First-principles data

Formula  Space group  System  Method  Remark  Formation energy [eV/atom]
ordered LaZn0.5Hg0.5  Fm-3m  -  SCAN  doubtful: it includes the strain energy of another functional's geometry  -0.52
HfGeSi4N8  I-4  -  DFT-LDA  doubtful: it includes the strain energy of another functional's geometry  -1.14
ordered InTe0.5Se0.5  R3m  2D sheet, 1-layer-thick film  PBE+D4  doubtful: it includes the strain energy of another functional's geometry  -0.29
In2GaB3N3P3  P31m  -  DFT (PBE)  -  -0.22
Al2HfMoO8  Cm  -  SCAN  doubtful: it includes the strain energy of another functional's geometry  -3.03
Zr2AlC MAX phase  -  -  PET-OMat-S (machine-learned potential)  -  -0.70
In3Se2S  Cm  -  PBEsol+D3  -  -0.56
VW  Cmmm  -  optB88-vdW  doubtful: it includes the strain energy of another functional's geometry  -0.07
Ti2WVO8  Cm  -  DFT (PBEsol)  -  -2.62
YFe2Si2  I4/mmm  -  SevenNet-0 (machine-learned potential)  -  -0.73
ScGaO3  R32  -  MACE-MPA-0+D3(BJ) (machine-learned potential)  -  -2.88
TiNbSi4  Amm2  -  PET-OMat-S (machine-learned potential)  -  -0.50
TaNbCN  Cm  -  MACE-MPA-0 (machine-learned potential)  -  -0.60
Li4Sr3PbN4  I-42m  -  DFT (PBE)  -  -0.34
CoNiAl2  P4/mmm  -  DFT (PBE)  -  -0.61
AlInN2  Cm  -  PBE+D3(BJ)  doubtful: it includes the strain energy of another functional's geometry  -0.75
InSb3Se3Te3  Cm  -  MACE-MPA-0+D3(BJ) (machine-learned potential)  -  -0.25
W3GeSi5  Cm  -  DFT (PBE)  doubtful: it includes the strain energy of another functional's geometry  -0.23
ordered In0.5Ga0.5Se  I4/mcm  -  PET-OMAD-S (machine-learned potential)  -  -0.47
C2GeSi5  Cm  -  PET-OMat-S (machine-learned potential)  -  0.41
ordered ZnS0.5Se0.5  P6_3mc  -  DFT-LDA  doubtful: it includes the strain energy of another functional's geometry  -0.76
HfTiAs2Br2  Pm  -  PBE+D3(BJ)  -  -0.88
In2Ga2AlAs5  R3m  -  PET-MAD-S 1.6 (machine-learned potential)  -  -0.43
Al3PAsSb  P3m1  -  PBEsol+D3(BJ)  doubtful: it includes the strain energy of another functional's geometry  -0.25